{"compound": "ScInC", "space_group": "R-3m, #166", "method": "GGA-PBEsol", "lowest optical phonon at the zone centre (negative if imaginary) [cm⁻¹]": 65.70}
{"compound": "PbCdSTe", "space_group": "P3m1, #156", "method": "PET-OMAD-S (machine-learned potential)", "lowest optical phonon at the zone centre (negative if imaginary) [cm⁻¹]": 14.19}
{"compound": "TiPtGe", "space_group": "P-62m, #189", "method": "PET-MAD-S 1.6 (machine-learned potential)", "lowest optical phonon at the zone centre (negative if imaginary) [cm⁻¹]": 22.08}
{"compound": "InGa3P3As", "space_group": "R3m, #160", "method": "GGA-PBEsol", "lowest optical phonon at the zone centre (negative if imaginary) [cm⁻¹]": 41.92}
{"compound": "SrRu2O6", "space_group": "P-31m, #162", "system": "under biaxial strain of -0.8% in the (10-10) plane", "method": "GGA-PBEsol", "lowest optical phonon at the zone centre (negative if imaginary) [cm⁻¹]": 102.8}
{"compound": "Nb3Ru", "space_group": "Fm-3m, #225", "system": "pressure: 5 GPa", "method": "GGA-PBEsol", "lowest optical phonon at the zone centre (negative if imaginary) [cm⁻¹]": 204.9}
{"compound": "2H-copper aluminum dioxide", "system": "under biaxial strain of +1.6% in the (10-10) plane", "method": "optB88-vdW", "lowest optical phonon at the zone centre (negative if imaginary) [cm⁻¹]": 80.26}
{"compound": "Rh2CdCu3", "space_group": "Cmmm, #65", "method": "r²SCAN", "lowest optical phonon at the zone centre (negative if imaginary) [cm⁻¹]": 108.1}
{"compound": "AuRhO2", "space_group": "R-3m, #166", "method": "LDA", "lowest optical phonon at the zone centre (negative if imaginary) [cm⁻¹]": 104.1}
{"compound": "In2BiSbS6", "space_group": "Pmn2_1, #31", "method": "r²SCAN", "lowest optical phonon at the zone centre (negative if imaginary) [cm⁻¹]": 23.02}
{"compound": "MoRh2Zn", "space_group": "P4/mmm, #123", "method": "PET-OMat-S (machine-learned potential)", "lowest optical phonon at the zone centre (negative if imaginary) [cm⁻¹]": 132.4}
{"compound": "SnGe", "space_group": "C2/m, #12", "system": "pressure: 4 GPa", "method": "PET-OMat-S (machine-learned potential)", "lowest optical phonon at the zone centre (negative if imaginary) [cm⁻¹]": 32.91}
{"compound": "NbVFe", "space_group": "Imma", "system": "-2.4% biaxial strain in the (010) plane", "method": "HSE", "lowest optical phonon at the zone centre (negative if imaginary) [cm⁻¹]": 100.3}
{"compound": "anti-ThCr2Si2-type La2BiO2", "system": "under biaxial strain of +0.8% in the (001) plane", "method": "SevenNet-l3i5 (machine-learned potential)", "lowest optical phonon at the zone centre (negative if imaginary) [cm⁻¹]": 51.45}
{"compound": "WTi4C5", "space_group": "P-6m2", "method": "GGA-PBEsol", "lowest optical phonon at the zone centre (negative if imaginary) [cm⁻¹]": -28.95}
{"compound": "CsRb2As", "space_group": "Fm-3m, #225", "method": "HSE12s", "lowest optical phonon at the zone centre (negative if imaginary) [cm⁻¹]": 48.37}
{"compound": "InGa3P2Sb2", "space_group": "Pm, #6", "method": "PET-OMat-S (machine-learned potential)", "lowest optical phonon at the zone centre (negative if imaginary) [cm⁻¹]": 28.81}
{"compound": "IrGe2", "space_group": "Pnnm, #58", "method": "GGA-PBEsol", "lowest optical phonon at the zone centre (negative if imaginary) [cm⁻¹]": 56.56}
{"compound": "Nb2Hf2GeSi", "space_group": "P4mm, #99", "system": "in the unit cell of Nb2Ti2GeSi", "method": "GGA-PBEsol", "lowest optical phonon at the zone centre (negative if imaginary) [cm⁻¹]": 117.3}
{"compound": "V2TaSn", "space_group": "Cmcm, #63", "method": "GGA-PBEsol", "lowest optical phonon at the zone centre (negative if imaginary) [cm⁻¹]": 88.91}
{"compound": "BaSrCa3Te5", "space_group": "Cm, #8", "method": "GGA-PBEsol", "lowest optical phonon at the zone centre (negative if imaginary) [cm⁻¹]": 53.69, "mean electronic relative permittivity": 6.681, "long-wavelength refractive index (mean over directions)": 2.585}
{"compound": "Ru5Ge", "space_group": "P-3m1, #164", "system": "in the unit cell of Fe5Ge", "method": "GGA-PBEsol", "lowest optical phonon at the zone centre (negative if imaginary) [cm⁻¹]": -123.3}
{"compound": "Pt2RhZn", "space_group": "Pmm2, #25", "method": "SevenNet-0 (machine-learned potential)", "lowest optical phonon at the zone centre (negative if imaginary) [cm⁻¹]": 63.87}
{"compound": "Pb3Ge2S3Se2", "space_group": "R3m, #160", "method": "GGA-PBEsol", "lowest optical phonon at the zone centre (negative if imaginary) [cm⁻¹]": 22.18}
{"compound": "Cu3NbSe3Te", "space_group": "R3m, #160", "method": "r²SCAN", "lowest optical phonon at the zone centre (negative if imaginary) [cm⁻¹]": 72.49, "mean electronic relative permittivity": 7.459, "long-wavelength refractive index (mean over directions)": 2.731}
{"compound": "Ti6PdPt", "space_group": "Pm-3, #200", "system": "under biaxial strain of +0.75% in the (110) plane", "method": "GGA-PBEsol", "lowest optical phonon at the zone centre (negative if imaginary) [cm⁻¹]": 123.4}
{"compound": "SrLa2SnO6", "space_group": "R3, #146", "method": "r²SCAN", "lowest optical phonon at the zone centre (negative if imaginary) [cm⁻¹]": 106.3}
{"compound": "CaBeSbH", "space_group": "P3m1, #156", "method": "r²SCAN", "lowest optical phonon at the zone centre (negative if imaginary) [cm⁻¹]": 149.2, "mean electronic relative permittivity": 9.183, "long-wavelength refractive index (mean over directions)": 3.030, "birefringence (extraordinary less ordinary index)": -0.326}
{"compound": "VNi", "space_group": "P21/m", "system": "+1.6% uniaxial strain along [010], other dimensions held", "method": "r²SCAN", "lowest optical phonon at the zone centre (negative if imaginary) [cm⁻¹]": 131.0}
{"compound": "Ta3Mo5", "space_group": "P-4m2, #115", "method": "PET-OMAD-S (machine-learned potential)", "lowest optical phonon at the zone centre (negative if imaginary) [cm⁻¹]": 117.1}
{"compound": "EuMoCoP2", "space_group": "I-4m2, #119", "method": "GGA-PBEsol", "lowest optical phonon at the zone centre (negative if imaginary) [cm⁻¹]": 107.9}
{"compound": "Zr2TiAu", "space_group": "P4/mmm", "system": "+0.8% biaxial strain in the (100) plane", "method": "HSE", "lowest optical phonon at the zone centre (negative if imaginary) [cm⁻¹]": 88.04}